DFT results

formula	case	functional	DOS near E_F (about ±0.2 eV) [states/eV per atom]
Ni4GeSi	(010)-oriented slab, film thickness ~10 Å, plane indexed on the ordered lattice	DFT (PBEsol)	0.625